* antipolar Pbca phase of Hf0.5Zr0.5O2 with Ca substituted on 6.25% of the cation sites and 3.12% of the O sites vacant for charge compensation, ε_xx = ε_yy = 0% referred to the polar phase's (001) plane, this phase's own lowest-energy orientation, one SQS realization, Hf15Zr15Ca2O62: PBEsol (remark: not checked against measurements) shortest edge of the pseudocubic cell 5.039 Å, middle edge of the pseudocubic cell 5.087 Å, longest edge of the pseudocubic cell 5.249 Å
* antipolar Pbca phase of HfO2 with Er substituted on 6.25% of the cation sites and 1.56% of the O sites vacant for charge compensation, ε_xx = ε_yy = -2% referred to the polar phase's (111) plane, this phase's own lowest-energy orientation, one SQS realization, Hf30Er2O63: LDA (remark: not checked against measurements) shortest edge of the pseudocubic cell 4.950 Å, middle edge of the pseudocubic cell 4.988 Å, longest edge of the pseudocubic cell 5.138 Å
* (Sc, P)-codoped t-Hf0.5Zr0.5O2 (P42/nmc) with dopants on 6.25% and 6.25% of cation sites, respectively, zero stress, one Hf14Zr14Sc2P2O64 special quasirandom structure (SQS): r2SCAN+rVV10 (remark: not checked against measurements; the tetragonal cell is distorted, and is tetragonal only on average) shortest edge of the pseudocubic cell 5.059 Å, middle edge of the pseudocubic cell 5.084 Å, longest edge of the pseudocubic cell 5.180 Å
* antipolar orthorhombic (Pbca) ZrO2 with La on 6.25% of the cation sites and compensating vacancies on 1.56% of the O sites, clamped to the polar phase's (111) plane at -2% biaxial strain, in its own lowest orientation, one quasi-random Zr30La2O63 cell: r2SCAN+rVV10 (remark: not checked against measurements) shortest edge of the pseudocubic cell 5.025 Å, middle edge of the pseudocubic cell 5.086 Å, longest edge of the pseudocubic cell 5.253 Å
* tetragonal (P42/nmc) ZrO2 with Ga on 12.5% of the cation sites and compensating vacancies on 3.12% of the O sites, clamped to the polar phase's (111) plane at 0% biaxial strain, in its own lowest orientation, one quasi-random Zr28Ga4O62 cell: LDA (remark: not checked against measurements; the tetragonal cell is distorted, and is tetragonal only on average) shortest edge of the pseudocubic cell 5.020 Å, middle edge of the pseudocubic cell 5.047 Å, longest edge of the pseudocubic cell 5.127 Å
* polar orthorhombic (Pca21) Hf0.5Zr0.5O2 with Ti on 12.5% of the cation sites, clamped to the polar phase's (001) plane at +2% biaxial strain, in its own lowest orientation, one quasi-random Hf14Zr14Ti4O64 cell: PBEsol (remark: not checked against measurements) shortest edge of the pseudocubic cell 4.949 Å, middle edge of the pseudocubic cell 5.092 Å, longest edge of the pseudocubic cell 5.330 Å
* antipolar orthorhombic (Pbca) Hf0.5Zr0.5O2 with Mg on 3.12% of cation sites, compensating vacancies on 1.56% and uncompensated vacancies on 1.56% of O sites, zero stress, one Zr16Hf15MgO62 special quasirandom structure (SQS): LDA (remark: not checked against measurements) shortest edge of the pseudocubic cell 4.971 Å, middle edge of the pseudocubic cell 5.023 Å, longest edge of the pseudocubic cell 5.169 Å
* antipolar orthorhombic (Pbca) ZrO2 with Al on 12.5% of the cation sites and compensating vacancies on 3.12% of the O sites, with the dopants filling adjacent cation planes in turn, normal to the polar phase's a axis, Zr28Al4O62 supercell, cell shape and volume relaxed to zero stress: LDA (remark: not checked against measurements) shortest edge of the pseudocubic cell 4.973 Å, middle edge of the pseudocubic cell 5.012 Å, longest edge of the pseudocubic cell 5.135 Å
* polar Pca2₁ phase of Hf0.5Zr0.5O2 with 12.5 cat.% Ce, ε_xx = ε_yy = 0% referred to the polar phase's (001) plane, this phase's own lowest-energy orientation, one SQS realization, Hf14Zr14Ce4O64: r2SCAN+rVV10 (remark: not checked against measurements) shortest edge of the pseudocubic cell 5.093 Å, middle edge of the pseudocubic cell 5.123 Å, longest edge of the pseudocubic cell 5.289 Å
* tetragonal (P42/nmc) HfO2 with Al on 6.25% of the cation sites and Mo on 3.12% of the cation sites, stress-free, one quasi-random Hf29Al2MoO64 cell: r2SCAN (remark: not checked against measurements; the tetragonal cell is distorted, and is tetragonal only on average) shortest edge of the pseudocubic cell 5.047 Å, middle edge of the pseudocubic cell 5.075 Å, longest edge of the pseudocubic cell 5.253 Å
* Ti-doped m-Hf0.75Zr0.25O2 (P21/c), 6.25 cat% Ti, zero stress, one Hf23Zr7Ti2O64 special quasirandom structure (SQS): HSE06 (remark: not checked against measurements) shortest edge of the pseudocubic cell 5.114 Å, middle edge of the pseudocubic cell 5.160 Å, longest edge of the pseudocubic cell 5.298 Å
* Ho-doped monoclinic Hf0.5Zr0.5O2 (P21/c) with Ho on 18.8% of cation sites and charge-compensating vacancies on 4.69% of O sites, zero stress, one Hf13Zr13Ho6O61 special quasirandom structure (SQS): HSE06 (remark: not checked against measurements) shortest edge of the pseudocubic cell 5.207 Å, middle edge of the pseudocubic cell 5.218 Å, longest edge of the pseudocubic cell 5.349 Å
* vacancy-compensated Lu-doped Pca2₁ ZrO2, Lu on 6.25% of cation sites and vacancies on 1.56% of O sites, ε_xx = ε_yy = -2% referred to the polar phase's (111) plane, this phase's own lowest-energy orientation, one SQS realization, Zr30Lu2O63: r2SCAN (remark: not checked against measurements) shortest edge of the pseudocubic cell 5.057 Å, middle edge of the pseudocubic cell 5.090 Å, longest edge of the pseudocubic cell 5.240 Å
* Ag-doped monoclinic HfO2 (P21/c) with Ag on 6.25% of cation sites and charge-compensating vacancies on 4.69% of O sites, zero stress, one Hf30Ag2O61 special quasirandom structure (SQS): r2SCAN+rVV10 (remark: not checked against measurements) shortest edge of the pseudocubic cell 5.100 Å, middle edge of the pseudocubic cell 5.174 Å, longest edge of the pseudocubic cell 5.286 Å
* polar Pca2₁ phase of HfO2 with 6.25 cat.% Sn, ε_xx = ε_yy = +2% referred to the polar phase's (001) plane, this phase's own lowest-energy orientation, one SQS realization, Hf30Sn2O64: r2SCAN (remark: not checked against measurements) shortest edge of the pseudocubic cell 4.982 Å, middle edge of the pseudocubic cell 5.128 Å, longest edge of the pseudocubic cell 5.360 Å
* polar orthorhombic (Pca21) HfO2 with Sc on 6.25% of the cation sites and compensating vacancies on 1.56% of the O sites, clamped to the polar phase's (111) plane at +3% biaxial strain, in its own lowest orientation, one quasi-random Hf30Sc2O63 cell: LDA (remark: not checked against measurements) shortest edge of the pseudocubic cell 5.036 Å, middle edge of the pseudocubic cell 5.060 Å, longest edge of the pseudocubic cell 5.235 Å
* antipolar Pbca phase of HfO2 with Y substituted on 12.5% of the cation sites and 3.12% of the O sites vacant for charge compensation, ε_xx = ε_yy = 0% referred to the polar phase's (001) plane, this phase's own lowest-energy orientation, one SQS realization, Hf28Y4O62: r2SCAN (remark: not checked against measurements) shortest edge of the pseudocubic cell 5.069 Å, middle edge of the pseudocubic cell 5.116 Å, longest edge of the pseudocubic cell 5.261 Å